Simulation summary

Hf3Mn in Cmcm was studied in r2SCAN, where its net magnetization equals 0.00 Bohr magnetons per atom.
Within r2SCAN, Ge2Nb2N5 in P-3m1 (remark: the magnetic order is undecided) is found to have a net magnetization of 0.11 Bohr magnetons per atom.
W2Se3S in R3m was studied in r²SCAN+rVV10, where its net magnetization equals 0.00 Bohr magnetons per atom.
Ta3Nb3V2Ir8Ge8 in P-4 was studied in r2SCAN, where its net magnetization equals 0.00 Bohr magnetons per atom.
Within r2SCAN, Zr8Ta3SbO26 in C2 is found to have a net magnetization of 0.00 Bohr magnetons per atom.
MgB2C in Cmmm was studied in r2SCAN, where its net magnetization equals 0.00 Bohr magnetons per atom.
ScSbSe3 in I4/m was studied in r²SCAN+rVV10, where its net magnetization equals 0.00 Bohr magnetons per atom.
Within HSE06, Li6C3Cl2 in P2_1/c is found to have a net magnetization of 0.00 Bohr magnetons per atom.
Within vdW-DF-cx, rhenium sulfide selenide in C2/c is found to have a net magnetization of 0.00 Bohr magnetons per atom.
ThZr2GeO8 in Cm was studied in r2SCAN, where its net magnetization equals 0.00 Bohr magnetons per atom.
Na2Tl12TiNb6O24 in C2/m was studied in HSE06, where its net magnetization equals 0.00 Bohr magnetons per atom.
Within r2SCAN, LiAg2AsTeS3 in Pmn2_1 is found to have a net magnetization of 0.00 Bohr magnetons per atom.